| Crystal | Symmetry | System | Method | Remark | Result |
|---|---|---|---|---|---|
| SrMg₂Zn₂Ge₂ | R-3m | Sb substitutional on Ge, 1 in 8 | TM | doubtful: it includes the strain energy of another functional's geometry | substitutional energy 0.36 eV |
| FrY2F7 | Cmmm | neutral Y vacancy, 30-atom cell, from the pure elements | DFT (PBEsol) | - | formation enthalpy 19.27 eV |
| cubic Laves phase NbCo₂ | - | Sb substitutional on Nb, 1 in 8 | PBEsol+DMFT | - | maximum PM-phase persistent d-shell moment 0.274 μ_B; max. instantaneous d moment 1.752 μ_B |
| La₂IrRh₃Ga₄ | P-4m2 | neutral interstitial N, 30-atom cell | HSE06 hybrid DFT | - | density of states within about 0.4 eV of the Fermi energy 0.350 states/eV per atom |